Simulation summary

Compound, Space group, Case, Method, net unpaired spin inside the atomic Voronoi polyhedron [electrons]
zinc-blende GaAs, F-43m, "Pt on Ga's site, charge -2, spin 1/2, about Cs symmetry, nucleus: Ga with 4 As at 2.43 to 2.47 Å, 3.84 Å from the atom with the most spin, mean of 2 alike", PBEsol on HSE06 geometries, 0.027